We ran r2SCAN+D4 on the (01-13) δ-Sb2Te surface and found that its electron work function is 4.32 eV.
When the (12-2) monoclinic Pd5Li6As surface (P2/m, #10) is calculated with r²SCAN, the electron work function is 3.64 eV.
When the (10-14) trigonal GaPdLi surface (P-3m1, #164) is calculated with r²SCAN, the electron work function is 3.56 eV.
We ran r²SCAN on the (10-13) surface of AlB2-type MgB2 (P6/mmm) and found that its electron work function is 4.42 eV.
When the (01-18) rhombohedral Hf2LuCaN4 surface (R-3m, #166) is calculated with r²SCAN, the electron work function is 1.77 eV.
We ran r²SCAN on the (001) surface of MnAg3 (Imma) and found that its electron work function is 4.14 eV.
We ran r²SCAN on the (10-10) hexagonal NbNaTe2 surface (P6_3/mmc, #194) and found that its electron work function is 3.55 eV.
When the (113) tetragonal Al5Hf2Si surface (P-4m2, #115) is calculated with r²SCAN, the electron work function is 4.06 eV.
When the (118) tetragonal Bi2MgBa surface (I4/mmm, #139) is calculated with r2SCAN+rVV10, the electron work function is 3.44 eV.
When the (001) surface of Ti4NbC3N2 (Immm) is calculated with r²SCAN, the electron work function is 3.32 eV.
We ran GGA-PBEsol on the (001) orthorhombic BeNiSi surface (Pnma, #62) (NSP calculation) and found that its electron work function is 5.06 eV.
When the (310) rutile PtO2 surface is calculated with r²SCAN, the electron work function is 6.61 eV.
When the (001) surface of YTiSi (P4/nmm) is calculated with r2SCAN+rVV10, the electron work function is 2.93 eV.
We ran r2SCAN+rVV10 on the (010) orthorhombic Zn3Au2 surface (Cmcm, #63) and found that its electron work function is 4.68 eV.
We ran r²SCAN on the (10-17) rhombohedral Al3Mg surface (R-3m, #166) and found that its electron work function is 3.87 eV.
We ran r²SCAN on the (0001) surface of MgAlB4 (P6/mmm) and found that its electron work function is 4.03 eV.